With DFT-r2SCAN, we obtain for high-Σ asymmetric grain boundary in fcc Cu (Σ75, 52.2°, planes (3 4̄ 0)/(2 1̄1 10)) with interstitial F (MLIP stability rank 45/62 (rank 1 most stable), solute coverage 1.04 atoms/nm²) (remark: the solute changed the boundary's structure) a closest F-Cu approach of 2.13 Å, a Bader charge on the fluorine solute of -0.76 e and a Voronoi volume of the F solute of 12.6 Å3.